{"formula": "UNiC₂", "sg": "P4/nmm", "xc": "r²SCAN", "heat of formation [eV atom⁻¹]": -0.20}
{"formula": "Zr₂IrGa₈", "sg": "P4/mmm", "xc": "r²SCAN", "heat of formation [eV atom⁻¹]": -0.50}